Computed values

Within r2SCAN+rVV10, CoTeS (space group P3m1) is found to have a Drude plasma frequency of 4.41 eV, a root mean square (RMS) electron velocity on the Fermi surface of 5.52 ×10⁵ m/s, a product of resistivity and mean free path of 14.2 ×10⁻¹⁶ Ω m², a lowest plasma frequency ω_p of 2.90 eV, a largest principal value of ω_p of 5.00 eV and an electrical resistivity times electron mean free path (ρ·λ) for transport along the best axis of 11.1 ×10⁻¹⁶ Ω m².
Within DFT-r2SCAN, Ti9S2 (space group I4_1/amd, no. 141) is found to have a shortest Ti–S distance of 2.38 angstrom and a Ti–Ti nearest-neighbor distance of 2.61 angstrom.